* Ru diffusion along the coincidence interface of Cu(111) with Ti(0001), coincidence lattice with 4:3 surface cells, θ = 30°, ε(Ti) = -0.6%, -0.6%: RPBE (remark: the same calculation in r2SCAN missed its lab check; an idealized interface; metastable, as the host can rebuild around the defect) excess energy of the Ru_Cu–V_Cu defect complex over the most favorable Ru state there 0.54 eV